Computed values

r²SCAN predicts that AgNp4O12 [P-1, No. 2] has a nearest-neighbour bond length d(Np–O) of 1.87 angstrom and a nearest-neighbour bond length d(Ag–O) of 2.32 angstrom.
r²SCAN predicts that Rb2Pb2O3 [I213, No. 199] has a nearest-neighbour bond length d(Pb–O) of 2.18 angstrom and a nearest-neighbour bond length d(Rb–O) of 2.98 angstrom.
r²SCAN gives La(SH)S [P21/m, No. 11] a nearest-neighbour bond length d(H–S) of 1.34 angstrom and a nearest-neighbour bond length d(La–S) of 2.88 angstrom.
r²SCAN gives HfPdAu [P4/nmm] a nearest-neighbour bond length d(Hf–Pd) of 2.80 angstrom and a nearest-neighbour bond length d(Pd–Au) of 2.82 angstrom.
r²SCAN gives TiCd [P4/nmm, No. 129] a nearest-neighbour Cd–Cd distance of 2.87 angstrom and a nearest-neighbour Ti–Ti distance of 2.87 angstrom.
r²SCAN gives LiCaNpN3 [P21/m] a nearest-neighbour bond length d(Np–N) of 1.98 angstrom, a nearest-neighbour bond length d(Li–N) of 2.00 angstrom and a nearest-neighbour bond length d(Ca–N) of 2.36 angstrom.
r2SCAN+U gives Ce3EuO4Cl4 [Pmm2] a nearest-neighbour bond length d(Ce–O) of 2.29 angstrom, a nearest-neighbour bond length d(Eu–O) of 2.39 angstrom, a nearest-neighbour bond length d(Eu–Cl) of 3.10 angstrom and a nearest-neighbour bond length d(Ce–Cl) of 3.14 angstrom.
r²SCAN predicts that SrIn2SnO6 [R-3, No. 148] has a nearest-neighbour bond length d(Sn–O) of 2.09 angstrom, a nearest-neighbour bond length d(In–O) of 2.13 angstrom and a nearest-neighbour bond length d(Sr–O) of 2.55 angstrom.
r2SCAN+U gives Na5MoO5 [C2/m, No. 12] a nearest-neighbour bond length d(Mo–O) of 1.90 angstrom and a nearest-neighbour bond length d(Na–O) of 2.23 angstrom.
r²SCAN gives Ca2Rh3Al9 [C2/c, No. 15] a nearest-neighbour bond length d(Rh–Al) of 2.55 angstrom and a nearest-neighbour bond length d(Ca–Al) of 3.06 angstrom.
r2SCAN+rVV10 predicts that Ba3TaP4 [Pnma, No. 62] has a nearest-neighbour bond length d(Ta–P) of 2.33 angstrom and a nearest-neighbour bond length d(Ba–P) of 3.14 angstrom.
r²SCAN predicts that Cs2NpO2F4 [C2/m, No. 12] has a nearest-neighbour bond length d(Np–O) of 1.79 angstrom, a nearest-neighbour bond length d(Np–F) of 2.18 angstrom and a nearest-neighbour bond length d(Cs–F) of 3.07 angstrom.
r²SCAN predicts that Nb2Ru3Al [P4/mmm] has a nearest-neighbour bond length d(Ru–Al) of 2.65 angstrom and a nearest-neighbour bond length d(Nb–Ru) of 2.68 angstrom.
r²SCAN gives U2MnCo3Si4 [P-4m2, No. 115] a nearest-neighbour bond length d(Co–Si) of 2.27 angstrom, a nearest-neighbour bond length d(Mn–Si) of 2.38 angstrom and a nearest-neighbour bond length d(U–Co) of 2.99 angstrom.
r²SCAN gives Y4W2Zn3C3 [C2/c, No. 15] a nearest-neighbour bond length d(W–C) of 2.07 angstrom, a nearest-neighbour Zn–Zn distance of 2.44 angstrom and a nearest-neighbour bond length d(Y–C) of 2.50 angstrom.
r²SCAN predicts that Sc2TiPt3 [Immm, No. 71] has a nearest-neighbour bond length d(Ti–Pt) of 2.61 angstrom and a nearest-neighbour bond length d(Sc–Pt) of 2.78 angstrom.
r²SCAN gives ZrIrIn5 [P4/mmm, No. 123] a nearest-neighbour bond length d(Ir–In) of 2.73 angstrom, a nearest-neighbour In–In distance of 3.00 angstrom and a nearest-neighbour bond length d(Zr–In) of 3.14 angstrom.
r²SCAN gives Y3Rh9B2As [P-3m1, No. 164] a nearest-neighbour bond length d(Rh–B) of 2.05 angstrom, a nearest-neighbour bond length d(Rh–As) of 2.31 angstrom and a nearest-neighbour bond length d(Y–Rh) of 3.01 angstrom.
r²SCAN gives Y2MgRu2 [P4/mbm] a nearest-neighbour Ru–Ru distance of 2.52 angstrom, a nearest-neighbour bond length d(Mg–Ru) of 2.81 angstrom and a nearest-neighbour bond length d(Y–Ru) of 2.90 angstrom.
r2SCAN+rVV10 gives PdV2Se6 [C2/m, No. 12] a nearest-neighbour bond length d(Pd–Se) of 2.44 angstrom and a nearest-neighbour bond length d(V–Se) of 2.49 angstrom.
r²SCAN predicts that Ba8NiPdAu2 [P2/m, No. 10] has a nearest-neighbour bond length d(Ba–Ni) of 3.12 angstrom, a nearest-neighbour bond length d(Ba–Pd) of 3.18 angstrom and a nearest-neighbour bond length d(Ba–Au) of 3.26 angstrom.
r²SCAN predicts that CaY [P-3m1] has a nearest-neighbour Y–Y distance of 3.55 angstrom and a nearest-neighbour Ca–Ca distance of 3.74 angstrom.
r²SCAN predicts that Dy3CuGeSe7 [P63] has a nearest-neighbour bond length d(Cu–Se) of 2.34 angstrom, a nearest-neighbour bond length d(Ge–Se) of 2.34 angstrom and a nearest-neighbour bond length d(Dy–Se) of 2.84 angstrom.
r²SCAN gives Li3YPu2S6 [C2/m, No. 12] a nearest-neighbour bond length d(Li–S) of 2.71 angstrom, a nearest-neighbour bond length d(Y–S) of 2.74 angstrom and a nearest-neighbour bond length d(Pu–S) of 2.79 angstrom.
r²SCAN predicts that Cu6Au2Ge [P2/m, No. 10] has a nearest-neighbour bond length d(Cu–Ge) of 2.37 angstrom, a nearest-neighbour Cu–Cu distance of 2.47 angstrom and a nearest-neighbour bond length d(Cu–Au) of 2.63 angstrom.
r2SCAN+rVV10 predicts that FrYbI3 [Cmcm, No. 63] has a nearest-neighbour bond length d(Yb–I) of 3.11 angstrom and a nearest-neighbour bond length d(Fr–I) of 3.92 angstrom.
r²SCAN gives AgCdInF6 [P42nm] a nearest-neighbour bond length d(In–F) of 2.08 angstrom, a nearest-neighbour bond length d(Cd–F) of 2.21 angstrom and a nearest-neighbour bond length d(Ag–F) of 2.36 angstrom.
r2SCAN+rVV10 predicts that K3TlS3 [C2/m, No. 12] has a nearest-neighbour bond length d(Tl–S) of 2.47 angstrom and a nearest-neighbour bond length d(K–S) of 2.98 angstrom.
r²SCAN predicts that SrZnGa2Sn [Imm2, No. 44] has a nearest-neighbour bond length d(Zn–Ga) of 2.46 angstrom, a nearest-neighbour bond length d(Zn–Sn) of 2.71 angstrom and a nearest-neighbour bond length d(Sr–Ga) of 3.41 angstrom.
r2SCAN+rVV10 gives TaHTeSe [R3m, No. 160] a nearest-neighbour bond length d(Ta–H) of 2.03 angstrom, a nearest-neighbour bond length d(Ta–Se) of 2.64 angstrom and a nearest-neighbour bond length d(H–Te) of 2.77 angstrom.
r²SCAN gives Au4Zn [I4/m, No. 87] a nearest-neighbour bond length d(Au–Zn) of 2.84 angstrom.
r²SCAN gives Sr2FeCuSn4 [Amm2] a nearest-neighbour bond length d(Cu–Sn) of 2.56 angstrom, a nearest-neighbour bond length d(Fe–Sn) of 2.60 angstrom, a nearest-neighbour bond length d(Sr–Sn) of 3.47 angstrom and a nearest-neighbour bond length d(Sr–Cu) of 3.50 angstrom.